According to r²SCAN, against HSE06's band edges, a H interstitial defect in Cu$_{3}$PSe$_{2}$S$_{2}$ in Pmn2$_{1}$, No. 31 has a defect's donor level, below the conduction-band bottom of 0.94 eV, a defect's acceptor level, above the valence-band top of 0.72 eV, a defect's deepest level, from the nearer band edge of 0.72 eV and a formation energy of interstitial H⁺ at the valence-band top of 1.11 eV.
At the r²SCAN, against HSE06's band edges level, a H interstitial defect in BP (boron phosphide) in P6$_{3}$mc, No. 186 shows a defect's donor level, below the conduction-band bottom of 1.20 eV, a defect's deepest level, from the nearer band edge of 0.97 eV, a defect's acceptor level, above the valence-band top of 0.97 eV and a formation energy of interstitial H⁺ at the valence-band top of 2.63 eV.
According to r²SCAN, against HSE06's band edges, a H interstitial defect in NaBC in P-6m2, No. 187 has a defect's donor level, below the conduction-band bottom of 0.38 eV, a defect's acceptor level, above the valence-band top of 0.68 eV, a defect's deepest level, from the nearer band edge of 0.38 eV and a formation energy of interstitial H⁺ at the valence-band top of 1.59 eV.
At the r²SCAN+rVV10, against HSE06's band edges level, Sn on the Bi site in Bi$_{2}$MgS$_{4}$ in C2/m, No. 12 shows a defect's donor level, below the conduction-band bottom of 1.56 eV, a defect's acceptor level, above the valence-band top of 0.72 eV, a defect's deepest level, from the nearer band edge of 0.72 eV, a peak of the defect's emission of 1.08 eV and a defect's classical barrier to capture of 0.54 eV.